Simulation summary

NaCl-type YSb by LAK => density of states within about 0.4 eV of the Fermi level 0.103 states/eV per atom
Y₆AlGaSe₄ (C2/m) by r2SCAN => density of states within about 0.4 eV of the Fermi level 0.243 states/eV per atom
HfZrTiTe₅S (P1) by HSEsol+SOC => density of states within about 0.4 eV of the Fermi level 0.247 states/eV per atom
Bi₄Al₃N₇ (R3m) by PBEsol => density of states within about 0.4 eV of the Fermi level 0.259 states/eV per atom
In₂NSb (P3m1) by HSE06 (remark: doubtful) => density of states within about 0.4 eV of the Fermi level 0.313 states/eV per atom
Ti₂NbC₂Si (P6₃mc) by r2SCAN => density of states within about 0.4 eV of the Fermi level 0.300 states/eV per atom
ZrMoTe₄ (Pmmn) by vdW-DF2 => density of states within about 0.4 eV of the Fermi level 0.719 states/eV per atom
Ir₁₀CoNi (I4/mmm) by r2SCAN => density of states within about 0.4 eV of the Fermi level 0.918 states/eV per atom, spin polarisation near the Fermi level -0.07 %, highest zone-centre vibration of the computed cell 255.4 cm⁻¹, largest spin moment on one atom 2.121 μB, energy of mixing from Ir5Ni and Ir5Co in the P4/mmm structure -8.613 meV/atom
A15 Nb₃Ir by r2SCAN => density of states within about 0.4 eV of the Fermi level 0.697 states/eV per atom, shear modulus (Hill average) 110.9 GPa, Young's modulus (Hill average) 287.5 GPa, elastic constant C11 446.9 GPa, elastic constant C12 129.1 GPa, elastic constant C44 86.87 GPa
Zr₂Co (I4/mcm) by r2SCAN => density of states within about 0.4 eV of the Fermi level 1.023 states/eV per atom
SnP (R3m) by r²SCAN+D3(BJ) => density of states within about 0.4 eV of the Fermi level 0.068 states/eV per atom, highest zone-centre vibration of the computed cell 335.8 cm⁻¹
MoSnO2 (C2/m) by LDA+SOC => density of states within about 0.4 eV of the Fermi level 0.523 states/eV per atom, largest spin moment on one atom 1.377 μB, largest orbital moment on one atom, in size 0.040 μB
MgHfNiPd (Cmm2) by HISS => density of states within about 0.4 eV of the Fermi level 0.423 states/eV per atom
LiCa₄P₃N₆ (Im3̄m) by SCAN => density of states within about 0.4 eV of the Fermi level 0.326 states/eV per atom
PbGe₅SiC (Pmm2) by HISS+SOC => density of states within about 0.4 eV of the Fermi level 0.054 states/eV per atom, energy of mixing from PbGe5Si2 and PbGe5C2 in the Pmm2 structure 56.28 meV/atom
ZrTiW₄Mo₆ (C2/m) by optB88-vdW => density of states within about 0.4 eV of the Fermi level 0.644 states/eV per atom
W₆AlGa₂C₃ (Cm) by optB86b-vdW => density of states within about 0.4 eV of the Fermi level 0.595 states/eV per atom
Hf₂ZrTe₃S₂Se (Cm) by BEEF-vdW => density of states within about 0.4 eV of the Fermi level 0.221 states/eV per atom, energy of mixing from Hf2ZrS5Se and Hf2ZrTe5Se in the Cm structure 8.930 meV/atom
ReMo₃S₄Se₂Te₂ (P3m1) by r²SCAN+D3(BJ) => density of states within about 0.4 eV of the Fermi level 0.242 states/eV per atom, shear modulus (Hill average) 29.81 GPa, Young's modulus (Hill average) 75.34 GPa, elastic constant C11 165.1 GPa, elastic constant C12 79.14 GPa, elastic constant C13 11.23 GPa
HfTa₂Pt₂S₁₀ (C2/m), (100) plane strained biaxially by +1.5%, remaining dimensions unchanged by rVV10 => density of states within about 0.4 eV of the Fermi level 0.347 states/eV per atom, energy relative to the unstrained cell 4.783 meV/atom, mean in-plane stress, positive in tension 2.333 GPa
Yb₂AgRu₃Si₄ (C222) by r²SCAN-L => density of states within about 0.4 eV of the Fermi level 0.513 states/eV per atom, energy of mixing from YbRu2Si2 and YbAg2Si2 in the I4/mmm structure 34.64 meV/atom
TiCr2 (Fd-3m) by PBEsol => density of states within about 0.4 eV of the Fermi level 0.653 states/eV per atom
HfSc₃Ga₄Sb₄ (I4mm) by r²SCAN-L => density of states within about 0.4 eV of the Fermi level 0.448 states/eV per atom
BaYLiAg (I4/mmm) by WC => density of states within about 0.4 eV of the Fermi level 1.004 states/eV per atom
B20 RhSn by HISS => density of states within about 0.4 eV of the Fermi level 0.231 states/eV per atom
HfMn₄Zn (F4̄3m) by PBEsol => density of states within about 0.4 eV of the Fermi level 1.231 states/eV per atom, shear modulus (Hill average) 82.25 GPa, Young's modulus (Hill average) 219.7 GPa, elastic constant C11 321.5 GPa, elastic constant C12 172.7 GPa, elastic constant C44 87.94 GPa
AlIn₃PAs₃ (Cm) by r2SCAN => density of states within about 0.4 eV of the Fermi level 0.436 states/eV per atom, highest zone-centre vibration of the computed cell 238.6 cm⁻¹, energy of mixing from In4PAs3 and Al4PAs3 in the C2/m structure 16.78 meV/atom
InSb-IV (Cmcm) by WC => density of states within about 0.4 eV of the Fermi level 0.380 states/eV per atom
Sn₅GeSi₃C₃ (Cm) by HSE06 => density of states within about 0.4 eV of the Fermi level 0.053 states/eV per atom, energy of mixing from Ge2SiC and Sn2SiC in the R3m structure -45.68 meV/atom
Mg₅Y (P2/m) by PBEsol => density of states within about 0.4 eV of the Fermi level 0.622 states/eV per atom
HfCuAl2 (C2/m) by HSE06 => density of states within about 0.4 eV of the Fermi level 0.284 states/eV per atom
BaMn2Sb2 (Fmmm) by PBEsol (remark: doubtful) => density of states within about 0.4 eV of the Fermi level 0.842 states/eV per atom